DFT results

We ran r²SCAN on Si on B's site next to a vacancy of B in h-BN [P63/mmc] (at the measured lattice, charge -2) (remark: such values missed their lab check, which had only other elements) and found that its initial-state B 1s binding-energy shift from the perfect crystal (one atom 1.8 Å from the defect's centre) is -1.26 eV, its initial-state B 1s binding-energy shift from the perfect crystal (one atom 2.2 Å from the defect's centre) is -0.79 eV, its initial-state B 1s binding-energy shift from the perfect crystal (one atom 2.7 Å from the defect's centre) is -2.74 eV, its initial-state B 1s binding-energy shift from the perfect crystal (one atom 3.1 Å from the defect's centre) is -1.51 eV, its initial-state B 1s binding-energy shift from the perfect crystal (one atom 3.6 Å from the defect's centre) is -2.65 eV and its initial-state B 1s binding-energy shift from the perfect crystal (one atom 3.8 Å from the defect's centre) is -1.62 eV.